We ran r2SCAN ΔSCF on the Se_Si–O_i center in silicon (charge 0, atom: Se with 4 Si at 2.43 to 2.62 Å and 1 O at 2.91 Å, part of the defect) (remark: such values missed their lab check, which had only other elements; one k-point can split like atoms by about 0.3 eV; less sure, as charge may have moved towards the hole) and found that its Se 3d core-level binding energy shift relative to substitutional Se on the Si site in charge state 0 is -0.06 eV and its Se 3d XPS shift due to final-state effects (referenced to selenium substituting for silicon in the 0 charge state) is 0.05 eV.

When the point defect O_Se in 2H-tungsten diselenide (2H polytype, at the measured lattice, charge 0, atom: Se with 3 W at 2.52 to 2.53 Å, 4.2 Å from the defect) is calculated with HSE06 ΔSCF on r2SCAN geometries (remark: such values missed their lab check, which had only other elements), the Se 3d BE shift vs. pristine crystal is 0.07 eV.